Simulation summary

[r²SCAN+rVV10] clean Co(0001) surface, surface Co atom (bonded to H and 9 Co; level with the adsorbate-free surface's top heavy atom; one of 4 alike) beside reacted SiH2Cl2 (split into Cl2Si (on Co) and 2 × H (on Co)), 1.19 nm⁻² coverage (remark: other products may be lower): bond distance R(Co–H) = 1.75 Å, d_min(Co–Co) = 2.40 Å, maximum Co–Co bond length = 2.48 Å
[r²SCAN+rVV10] bare CoSi2(111) slab whose topmost trilayer is Si–Co–Si, surface Co atom (bonded to H and 7 Si; 0.6 Å below the adsorbate-free surface's top heavy atom) beside reacted AlH3(NMe3) (split into C3H11AlN (on Co and Si) and H (on Co)), 0.91 nm⁻² coverage (remark: other products may be lower): bond distance R(Co–H) = 1.58 Å, shortest Co–Si bond = 2.26 Å, longest Co–Si bond length = 2.37 Å